Calculated properties

Crystal; Symmetry; Method; Remark; net magnetic moment μ [μB/atom]
V7NbAlGd7O32; Cm, no. 8; HSE; the magnetic order is undecided; 0.1